Calculated properties

Within HISS + transition-state theory with r2SCAN prefactors, H interstitial in amorphous In-Ga-Zn-O (In:Ga:Zn = 1:2:1) (171-atom supercell, sample 2) (remark: a learned potential made the glass; the activation energy is too high, to judge by measurements) is found to have a diffusion activation energy of the defect (charge state +1, 100–400 °C) of 1.24 eV and a log10 of the frequency factor D_0 for diffusion in cm²/s, charge +1, 100–400 °C of -1.9.
interstitial H in amorphous In-Mg oxide (In:Mg = 5:1) (145-atom sample no. 5) was studied in HSE06 + transition-state theory with r2SCAN prefactors (remark: a learned potential made the glass; the activation energy is too high, to judge by measurements on In-Ga-Zn oxides), where its diffusion activation energy of the defect (charge state +1, 100–400 °C) equals 0.90 eV and its log10 of the frequency factor D_0 for diffusion in cm²/s, charge +1, 100–400 °C equals -2.6.
V_O defect in amorphous InGaZnO4 generated with a cooling rate of 270 K/ps (168-atom supercell, sample 8) was studied in r2SCAN + transition-state theory (remark: a learned potential made the glass; not checked against measurements; corrected for the glass's own relaxation), where its diffusion activation energy of the defect (charge state +2, 100–400 °C) equals 1.10 eV and its log10 of the frequency factor D_0 for diffusion in cm²/s, charge +2, 100–400 °C equals -1.7.
Within HISS + transition-state theory with r2SCAN prefactors, H_i in a-In-Sn-O (In:Sn = 5:1) (155-atom supercell, sample 6) (remark: a learned potential made the glass; the activation energy is too high, to judge by measurements on In-Ga-Zn oxides) is found to have a diffusion activation energy of the defect (charge state +1, 100–400 °C) of 1.35 eV and a log10 of the frequency factor D_0 for diffusion in cm²/s, charge +1, 100–400 °C of -1.0.
Within HISS + transition-state theory with r2SCAN prefactors, H_i in a-In-Si-O (In:Si = 14:1) (152-atom supercell, sample 2) (remark: a learned potential made the glass; the activation energy is too high, to judge by measurements on In-Ga-Zn oxides) is found to have a diffusion activation energy of the defect (charge state +1, 100–400 °C) of 1.17 eV and a log10 of the frequency factor D_0 for diffusion in cm²/s, charge +1, 100–400 °C of -1.7.
oxygen vacancy in amorphous Ga2O3 (180-atom supercell, sample 1) was studied in HISS + transition-state theory with r2SCAN prefactors (remark: a learned potential made the glass; not checked against measurements), where its diffusion activation energy of the defect (charge state +2, 100–400 °C) equals 2.20 eV and its log10 of the frequency factor D_0 for diffusion in cm²/s, charge +2, 100–400 °C equals -0.1.